Computed values

orthorhombic Ni₇V (Amm2, no. 38) / GGA-PBEsol / cell volume per atom 10.6 Å³ per atom
monoclinic PtLaCaSi (Pm, no. 6) / PET-OMAD-S (machine-learned potential) / cell volume per atom 24.3 Å³ per atom
monoclinic RhRuLaSiP (C2, no. 5) / GGA-PBEsol / cell volume per atom 16.8 Å³ per atom
monoclinic Sn₂Hg₂Ag₄Se₇S (Pm, no. 6) / SevenNet-0 (machine-learned potential) / cell volume per atom 28.7 Å³ per atom
tetragonal GaMnGe (P4/nmm, no. 129) / PET-OMat-S (machine-learned potential) / cell volume per atom 15.1 Å³ per atom
TeS2 (C2) / HSE06+D3(BJ) / cell volume per atom 25.2 Å³ per atom
Pd2CoNiSb8 (P-1) / GAM / cell volume per atom 22.7 Å³ per atom
monoclinic Zn₃SrBa₂O₆ (C2, no. 5) / GGA-PBEsol / cell volume per atom 15.9 Å³ per atom
NaLiMnI4 (I-4) / r2SCAN+rVV10 / cell volume per atom 38.7 Å³ per atom
rhombohedral Rh₃IrMg₄ (R3̄m, no. 166) / SevenNet-l3i5 (machine-learned potential) / cell volume per atom 15.3 Å³ per atom
cubic ScBa₃O (Pm3̄m, no. 221) / vdW-DF / cell volume per atom 35.8 Å³ per atom
rhombohedral In₃GaMg₂O₈ (R3m, no. 160) / r²SCAN / cell volume per atom 12.1 Å³ per atom